First-principles data

According to r2SCAN meta-GGA, Ag (331) in No. 225 has a surface energy of 1.04 J m⁻². In the lab, Ag (Fm-3m) shows a mean surface energy of 1.13 J/m² (solid-vapor).

At the r2SCAN meta-GGA level, BiSc₂O₂ (103) in No. 139 shows a surface energy of 0.81 J m⁻².

According to r2SCAN meta-GGA, WC-type RuB (10-10) has a surface energy of 2.75 J m⁻².

According to r2SCAN meta-GGA, Ni₅O₄S (0001) in No. 194 has a surface energy of 0.89 J m⁻².